Within HISS, YScInN3 (P2/m) is found to have a calculated minimum direct band gap of 2.936 eV.
Within HISS+SOC, TaPO5 (#129) is found to have a calculated minimum direct band gap of 6.894 eV.
Within r2SCAN, ZnS (#136) is found to have a calculated minimum direct band gap of 2.854 eV. In experiments on ZnS (β, F-43m), the band gap is 3.6 eV (0 K).
Within HSE06, YNbO4 (P2/c) (on the lattice of InNbO4) is found to have a calculated minimum direct band gap of 5.222 eV. When unstrained YNbO4 (C2/c) is measured, the optical gap is 4.3 eV (luminescence excitation spectrum).
Within HSE06, Ta2SrO6 (#123) is found to have a calculated minimum direct band gap of 4.248 eV. Experiment gives Ta2SrO6 (orthorhombic, Pnma) a band gap of 4.4 eV.
Within HSE06, BeSiAs2 (#33) is found to have a calculated minimum direct band gap of 1.764 eV.
NbLi3O4 (#139) (under an applied pressure of 1.5 GPa) was studied in HISS+SOC, where its calculated minimum direct band gap equals 3.455 eV.
Within DSH, half-Heusler PtTiGe (#216) (-1% [001] uniaxial strain) is found to have a calculated minimum direct band gap of 2.440 eV.
Within HISS, Al3BN2P2 (P-4m2) (+2.4% biaxial strain in the (001) plane) is found to have a calculated minimum direct band gap of 1.837 eV, an E_strained − E_unstrained of 11.14 meV per atom and a mean in-plane stress σ∥ (positive = tensile) of 5.720 GPa.
BiLaK2Te4 (#10) was studied in PBEsol, where its calculated minimum direct band gap equals 1.542 eV.
InCsS2 (#166) was studied in HSE06, where its calculated minimum direct band gap equals 3.127 eV.
Within HSE06, In2YNaBr6 (#146) is found to have a calculated minimum direct band gap of 4.337 eV.